Computed values

Calculations on Pt5Sn (space group C2/m, #12) with PET-OMat-S (machine-learned potential) (remark: doubtful: it relaxed to a cell whose proportions differ from the given one's by over 8%) yield a bulk modulus of 191 GPa. With EAM (force field), we obtain for AgNi5 (space group Pmmm, #47) (remark: without LO-TO splitting) a highest optical phonon frequency at Γ of 294 1/cm. With r²SCAN+D3(BJ), we obtain for Zr2PtS6 (space group P-3m1, #164) (+2% uniaxial strain along [1-100]) (remark: without LO-TO splitting) a highest optical phonon frequency at Γ of 357 1/cm. Calculations on Cd2Zn3SSe4 (space group R3m, #160) (-1.5% biaxial strain in the (11-20) plane) with HSE06 yield a calculated direct gap Eg,dir of 1.841 eV, an elastic strain energy of 3.625 meV/atom and a half-trace of the in-plane stress tensor (compression negative) of -1.570 GPa. With r²SCAN+D3(BJ)-ATM, we obtain for TiPt2S3Se3 (space group Cm, #8) (-2.25% biaxial strain in the (001) plane) a volume per atom of 20.4 A^3/atom. With BEEF-vdW, we obtain for WTa2VC3 (space group R3m, #160) a volume per atom of 11.5 A^3/atom. Calculations on V2W (space group I4/mmm, #139) with LDA yield a D(E) averaged from about 0.2 eV below to about 0.2 eV above EF of 1.096 states/eV per atom and a mean carrier speed at the Fermi energy of 4.498 10⁵ m/s. With PET-MAD-S 1.6 (machine-learned potential), we obtain for Sc2AsTe (space group R-3m, #166) a lowest Γ-point phonon frequency excluding acoustic modes (imaginary reported as negative) of 112.6 1/cm. Calculations on MgZn2Se2Te (space group P3m1, #156) with r²SCAN yield a ΔEf of -0.86 eV/atom. Calculations on Mn3Ni2 (space group P4/mmm) with r²SCAN (remark: doubtful) yield a bulk modulus of 122 GPa. Calculations on Hf2CN (space group I41/amd) with HSE12s+SOC yield a D(E) averaged from about 0.2 eV below to about 0.2 eV above EF of 0.171 states/eV per atom. Calculations on Rh3Cd2Sb (space group P-3m1, #164) with SevenNet-l3i5 (machine-learned potential) yield a ΔEf of -0.24 eV/atom.